{"formula": "Mg5Pd10Si16", "sg": "F-43m", "xc": "r²SCAN", "mean phonon frequency [cm-1]": 230, "Debye temperature of the mean phonon frequency [K]": 442, "widest phonon gap [cm-1]": 57, "zero point energy [meV/atom]": 42.8, "isochoric specific heat at 298 K [J/(g K)]": 0.420}
{"formula": "ScPS4", "sg": "P-1", "xc": "r2SCAN+rVV10", "mean phonon frequency (Sc) [cm-1]": 204, "mean phonon frequency (P) [cm-1]": 408, "mean phonon frequency (S) [cm-1]": 254}
{"formula": "Ti2WO6", "sg": "C2/m", "xc": "r2SCAN+U", "mean phonon frequency (Ti) [cm-1]": 292, "mean phonon frequency (W) [cm-1]": 166, "mean phonon frequency (O) [cm-1]": 441}
{"formula": "AgCr(SO4)2", "sg": "C2/m", "xc": "r2SCAN+U", "mean phonon frequency (Ag) [cm-1]": 70, "mean phonon frequency (Cr) [cm-1]": 311, "mean phonon frequency (S) [cm-1]": 682, "mean phonon frequency (O) [cm-1]": 518}
{"formula": "LiGeNbO5", "sg": "Pnma", "xc": "r²SCAN", "mean phonon frequency (Li) [cm-1]": 293, "mean phonon frequency (Ge) [cm-1]": 303, "mean phonon frequency (Nb) [cm-1]": 264, "mean phonon frequency (O) [cm-1]": 456}
{"formula": "half-Heusler TiNiGe", "sg": "F-43m", "xc": "r²SCAN", "mean phonon frequency (Ti) [cm-1]": 250, "mean phonon frequency (Ni) [cm-1]": 227, "mean phonon frequency (Ge) [cm-1]": 196}
{"formula": "Ba3Rh2HfO9", "sg": "P-3m1", "xc": "r²SCAN", "mean phonon frequency [cm-1]": 283, "Debye temperature of the mean phonon frequency [K]": 543, "widest phonon gap [cm-1]": 161, "zero point energy [meV/atom]": 52.7, "isochoric specific heat at 298 K [J/(g K)]": 0.332}
{"formula": "zeta-V2O5", "sg": "C2/m", "xc": "r²SCAN", "mean phonon frequency (V) [cm-1]": 356, "mean phonon frequency (O) [cm-1]": 448}
{"formula": "Li2PtH6", "sg": "Fm-3m", "xc": "r²SCAN", "mean phonon frequency (Li) [cm-1]": 220, "mean phonon frequency (Pt) [cm-1]": 104, "mean phonon frequency (H) [cm-1]": 1138}
{"formula": "ZnInGaO4", "sg": "Cmcm", "xc": "r²SCAN", "mean phonon frequency (Zn) [cm-1]": 182, "mean phonon frequency (In) [cm-1]": 175, "mean phonon frequency (Ga) [cm-1]": 247, "mean phonon frequency (O) [cm-1]": 453}
{"formula": "Sc2S3", "sg": "C2/c", "xc": "r²SCAN", "mean phonon frequency (Sc) [cm-1]": 208, "mean phonon frequency (S) [cm-1]": 237}
{"formula": "Ba3Fe2SnO9", "sg": "P-3m1", "xc": "r2SCAN+U", "mean phonon frequency [cm-1]": 268, "Debye temperature of the mean phonon frequency [K]": 515, "widest phonon gap [cm-1]": 90, "zero point energy [meV/atom]": 49.9, "isochoric specific heat at 298 K [J/(g K)]": 0.406}